Simulation summary

- BeZnSe2 in R3m, +1.5% biaxial strain in the (0001) plane: r2SCAN volume 20.4 Å³ per atom